Computed values

crystal  space group  theory  formation energy from the elements [eV per atom]
Cs$_{12}$KAu$_4$  Im-3  r²SCAN  -0.2